First-principles data

* low-density a-InGaZnO$_{4}$ model with ρ = 4.75 g·cm⁻³, H atom (neighbours Ga at 1.53 Å (which has 3 O); nearest O at 2.86 and 2.91 Å) at interstitial H (charge -1; as H on metal; nearest metals Ga at 1.5 Å, Ga at 3.2 Å and In at 4.0 Å): LAK on r²SCAN geometries (remark: such values missed their lab check, which had only other elements; a learned potential made the glass; usually not the lowest form at this charge) quadrupole coupling C_Q of ²H 0.086 MHz, field-gradient asymmetry η 0.01
* indium zinc oxide (amorphous, 1 In per 3 Zn), H atom (of a hydroxyl; nearest O at 0.989 and 2.51 Å; its O has Zn at 2.05 Å (which has 4 O), In at 2.21 Å (6 O), Zn at 2.25 Å (5 O)) at interstitial H (charge -1; as a hydroxyl; nearest metals Zn at 2.0 Å, Zn at 2.2 Å, Zn at 2.6 Å, In at 2.6 Å and Zn at 2.7 Å): r²SCAN (remark: such values missed their lab check, which had only other elements; a learned potential made the glass; it may ionize in a larger cell; metals trap two of the electrons, and in HSE06 such forms are almost never as stable as charge +1) quadrupole coupling C_Q of ²H 0.233 MHz, field-gradient asymmetry η 0.06